oxygen vacancy (V_O) in the vicinity of the Si4O5N2/Si(001) interface, in a-Si4O5N2 1.3 Å from interface 2, at a site bound to 2 Si, Fermi energy at the Si valence-band edge, against the isolated O2 molecule; HSE (remark: one site in one model; not checked against measurements); formation energy (q = +2): 6.58 eV; formation energy (q = +1): 6.55 eV; formation energy (q = 0): 4.89 eV
interstitial oxygen near the interface between amorphous SiO2 and the underlying amorphous InGaZnO4, 2.9 Å into the amorphous InGaZnO4 from interface 2, bonded to 2 O + 1 Zn at charge +2, bonded to 1 In + 1 Si + 2 Zn at charge -2, Fermi level at the VBM of amorphous InGaZnO4, against O2 molecules; HSE (remark: one site in one model; includes a wider rearrangement of the stack; not converged with the cell's size; an unsure charge correction; its depth differs with its charge; not checked against measurements); formation energy (q = -2): 4.60 eV
amorphous indium zinc oxide (2:1 In:Zn) with one O replaced by N, site: O, original bonds: In 2.10/2.18/2.26/2.26 Å, Fermi level: CBM, reference states: ½N2 and ½O2; HSE (remark: a learned potential made the glass; not checked against measurements, and a related check on crystals missed; one site in one model); defect formation energy, q = +1: 4.65 eV; defect formation energy, q = -1: 4.50 eV
interstitial F in amorphous In-Ga-Zn oxide (In:Ga:Zn = 1:3:2), at a site where it rests at charge -1 as a fluoride ion, with F bonded to Zn at 1.96 Å, Ga at 1.98 Å, Fermi level at the conduction band minimum, against ½F2; HISS (remark: a learned potential made the glass; not checked against measurements; one site in one model); defect formation energy, q = -1: -4.10 eV
SiI2OC(CH3)(CHC(CH3)(O)) adsorbed on Sc/Si-terminated ScSi(010) (axes c < a < b); r2SCAN+rVV10//rev-vdW-DF2 (remark: the same calculation in rev-vdW-DF2 missed its lab check); ΔEf (references: CH4(g), H2O(g), SiH4(g), HI(g), H2(g)): -0.38 eV
atomic Ru coadsorbed with a pre-existing CH3 adlayer (5.6 nm⁻²) on Al-terminated RuAl(100), surface cell area 1.07 nm²; rev-vdW-DF2 (remark: this method missed its lab check on clean surfaces); formation energy, Ru(s) reference: 1.28 eV; adsorption energy difference from the bare surface (positive if weaker): -0.26 eV
interstitial oxygen in amorphous indium gallium zinc oxide (In:Ga:Zn = 4:1:1), at a site where it rests at charge 0 as a peroxide ion, with O bonded to In at 2.22 Å, In at 2.30 Å, In at 2.30 Å, and O bonded to In at 2.16 Å, In at 2.17 Å, Fermi level at the conduction band minimum, against ½O2; HISS (remark: a learned potential made the glass; not checked against measurements, and a related check on crystals missed; a single hole may be bound too weakly; one site in one model; includes a lasting rearrangement of the glass); defect formation energy, q = -1: -0.05 eV
SiI on a C54 TiSi2(131) surface terminated by both Si and Ti atoms (indexed with a < b < c); optB88-vdW//rev-vdW-DF2 (remark: the same calculation in rev-vdW-DF2 missed its lab check; the surface itself rearranges; some starts fell apart, so it may be short-lived); E_form (ref. SiH4(g), HI(g), H2(g)): -1.70 eV
F_O defect in a-In-Ga-Zn-O with a cation ratio of In:Ga:Zn = 2:1:1, O site, originally CN = 4 with r(O–Zn) = 1.99, 2.02 Å and r(O–In) = 2.15, 2.17 Å, EC − EF = 0, w.r.t. ½F2 and ½O2; DD-PBE0 (remark: a learned potential made the glass; not checked against measurements; one site in one model); defect formation energy, q = +1: -0.42 eV
IrF adsorbed on Ir(111) precovered with 7.8 O per nm², 1.03 nm² cell; RPBE//rev-vdW-DF2 (remark: the same calculation in rev-vdW-DF2 missed its lab check on clean surfaces); E_form (ref. Ir(s), HF(g), H2(g)): 1.68 eV; adsorption energy difference from the bare surface (positive if weaker): 0.98 eV
SiI2CH3 adsorbed on Mo(110); rev-vdW-DF2 (remark: this method missed its lab check); energy of formation from CH4(g), SiH4(g), HI(g) and H2(g): -2.82 eV
interstitial O2 in amorphous Ga-Zn-O (Ga:Zn = 1:2), at the edge of a void, where it stays an S = 1 O2 molecule at net charge 0, neither O attached to a metal, electron chemical potential at the CBM, O2 gas reservoir; HSE (remark: a learned potential made the glass; not checked against measurements, and a related check on crystals missed; without dispersion; one site in one model); defect formation energy, q = 0: 0.35 eV; defect formation energy, q = -1: -0.33 eV; defect formation energy, q = -2: -1.15 eV
low-density amorphous InGaZnO4 (5.53 g/cm³) with one O atom replaced by N, site-averaged, EF at the CBM, relative to ½N2 and ½O2; HSE06 (relaxed in HSE06) (remark: a learned potential made the glass; not checked against measurements, and a related check on crystals missed); defect formation energy, q = +1: 5.51 eV; defect formation energy, q = 0: 4.67 eV; defect formation energy, q = -1: 3.73 eV
HCOO adsorbed on the Rh (111) facet; RPBE//rev-vdW-DF2 (remark: the same calculation in rev-vdW-DF2 missed its lab check); E_form (ref. H2O(g), CH4(g), H2(g)): 2.00 eV
interstitial O2 in a-InGaZnO with In:Ga:Zn = 4:2:3, at a site beside a void where it rests at charge -1 as a superoxide ion, with O bonded to Zn at 2.10 Å, Zn at 2.17 Å, and O bonded to Zn at 2.05 Å, Zn at 2.48 Å, Fermi level at the conduction band minimum, against O2 gas; HSE06 (relaxed in HSE06) (remark: a learned potential made the glass; not checked against measurements, and a related check on crystals missed; without dispersion; one site in one model; includes a lasting rearrangement of the glass); defect formation energy, q = -1: 0.67 eV
an O vacancy near the interface of Al2O3 on Si(001), 3.8 Å into the amorphous Al2O3 from interface 2, the lower (001) face of Si against Al2O3, at a site bonded to 3 Al, Fermi level at the VBM of Si, against O2 molecules; r²SCAN (remark: one site in one model; includes a wider rearrangement of the stack; not converged with the cell's size; an unsure charge correction; a lower structure may be missing; not checked against measurements); formation energy (q = +2): 5.67 eV
H adatom on acetylacetonate-covered Ru(0001) (2.5 ligands nm⁻²), 1.59 nm² cell, acac: acetylacetonate; rev-vdW-DF2 (remark: this method missed its lab check on clean surfaces); formation energy E_f with respect to gaseous H2: -0.63 eV
CH2CHC(O)CHCCHC adsorbed on the Ni (111) facet; optB88-vdW//rev-vdW-DF2 (remark: the same calculation in rev-vdW-DF2 missed its lab check); E_form (ref. CH4(g), H2O(g), H2(g)): 7.84 eV
CH3CCHCCH3 adsorbed on θ-CuAl2(001) with Al termination; rev-vdW-DF2 (remark: this method missed its lab check); formation energy (reference species: CH4(g), H2(g)): 4.26 eV
SiF2I on the Co/Si-terminated (110) surface of CoSi2; RPBE//rev-vdW-DF2 (remark: the same calculation in rev-vdW-DF2 missed its lab check; some starts fell apart, so it may be short-lived); energy of formation from HF(g), SiH4(g), HI(g) and H2(g): -3.55 eV
Mo(cyclo[CCHCHCHCH]) adsorbed on Si-terminated Mo3Si(110); r2SCAN+rVV10//rev-vdW-DF2 (remark: the same calculation in rev-vdW-DF2 missed its lab check); E_form (ref. Mo(s), CH4(g), H2(g)): 5.55 eV
F interstitial in amorphous In-Zn-O (In:Zn = 5:1), fluoride site in the -1 state, F bound to 3 In (2.18, 2.21, 2.23 Å), EF at the CB edge, vs. ½F2; HSE06 (relaxed in HSE06) (remark: a learned potential made the glass; not checked against measurements; one site in one model); defect formation energy, q = -1: -2.95 eV
interstitial hydrogen near the interface between amorphous Al2O3 and the underlying amorphous In3GaZn2O8, site in a-In3GaZn2O8 at 2.1 Å from interface no. 1, bound to 1 O in the +1 state and to 1 In plus 1 Zn in the -1 state, Fermi energy at the a-In3GaZn2O8 valence band edge, vs. H2 molecules; r²SCAN (remark: one site in one model; includes a wider rearrangement of the stack; not checked against measurements); formation energy (q = +1): -2.37 eV
Al(Me-amd)Cl adsorbed on Al/Sc-terminated Al3Sc(111), Me-amd: N,N'-dimethylacetamidinate; r2SCAN+rVV10//rev-vdW-DF2 (remark: the same calculation in rev-vdW-DF2 missed its lab check); ΔE_form, energy zero set by solid Al and CH4, NH3, HCl and H2 gases: 1.37 eV